{"formula": "ferroelectric o-phase (Pca21) Hf0.5Zr0.5O2 (001) layer between two grounded Mo (110) contacts", "case": "8 cation planes thick, ordered alloy, bcc Mo strained to fit the film, abrupt single-domain model, polarization counted from cubic fluorite, with Nb in place of the metal of the electrode's first plane at its top interface, at the bottom electrode", "xc": "TASK on r²SCAN+rVV10 geometries", "remark": "the same calculation in r2SCAN+rVV10 missed its lab check; includes any change in the interface's bonding", "electron barrier with polarization pointing away from the electrode minus that with it pointing toward the electrode [eV]": -0.07}
{"formula": "ferroelectric o-phase (Pca21) Hf0.5Zr0.5O2 (111) layer between two grounded Ru (0001) contacts", "case": "6 cation planes thick, ordered alloy, hcp Ru strained to fit the film, abrupt single-domain model, polarization counted from cubic fluorite, with Ge in place of all the outermost cations at its top interface, at the bottom electrode", "xc": "RPBE on r²SCAN+rVV10 geometries", "remark": "the same calculation in r2SCAN+rVV10 missed its lab check; includes any change in the interface's bonding", "electron barrier with polarization pointing away from the electrode minus that with it pointing toward the electrode [eV]": -0.19}
{"formula": "short-circuited metal-insulator-metal stack (metal: Mo(110), insulator: wurtzite Al0.67Sc0.33N(0001))", "case": "8 cation planes thick, ordered alloy with zigzag chains of the rarer cation, bcc Mo strained to fit the film, single domain, with 1/3 O added for each outermost cation at its top interface, at the bottom electrode", "xc": "LDA on r²SCAN+rVV10 geometries", "remark": "the same calculation in r2SCAN+rVV10 missed its lab check; an interface reacted; includes any change in the interface's bonding", "electron barrier with polarization pointing away from the electrode minus that with it pointing toward the electrode [eV]": -0.38}